At the WC level, manganese aluminum (MnAl) (No. 123) (spins up-up-down) shows a magnetic moment of 0.29 μB/atom.
At the PBEsol level, Ni2Cu (P-3m1) (-1.5% biaxial strain in the (0001) plane) shows a magnetic moment of 0.29 μB/atom.
At the PBEsol level, MnFePtNi5 (Amm2) (+2% uniaxial strain along [100]) shows a magnetic moment of 1.20 μB/atom.
At the PBEsol level, Zr3MoSe6 (No. 148) shows a magnetic moment of 0.10 μB/atom.